First-principles data

Compound & Method & d_min(Rh-Rh) [Å] \\
\hline
the Σ67 (972)[-111] symmetric tilt grain boundary in fcc Rh & r²SCAN & 2.35 \\